Simulation summary

The (100) surface of SrMoO4 (space group Cmcm) (11.4 Å film) was studied in r2SCAN meta-GGA, where its ionization energy equals 7.71 eV. A sheet of WMoS3Se (space group P2/m) (2 layers) was studied in HSE06+D3, where its ionization energy equals 6.06 eV. Within DFT (PBEsol), monoclinic Al<sub>3</sub>BNP<sub>3</sub>(010) (space group Cm) (8.7-Å-thick slab) is found to have an ionization energy of 5.21 eV. The (110) surface of Tl2Pb2Se3 (space group C2/m) (8.2 Å film) was studied in r2SCAN meta-GGA, where its ionization energy equals 4.78 eV. Within DFT (PBEsol), hexagonal LiBaBi(11-20) (space group P6<sub>3</sub>/mmc) (9.9-Å-thick slab) is found to have an ionization energy of 3.10 eV. tetragonal Zn<sub>3</sub>SSe<sub>2</sub>(100) (space group I-4m2) (5.9-Å-thick slab) was studied in HISS+SOC, where its ionization energy equals 6.64 eV. orthorhombic rhodium(III) oxide(100) (space group Pbcn) (3.6-Å-thick slab) was studied in rev-vdW-DF2, where its ionization energy equals 4.71 eV. The (11-20) surface of K2Pb2AsSb (space group P3m1) (6.6 Å film) was studied in HSE06 hybrid DFT, where its ionization energy equals 3.66 eV.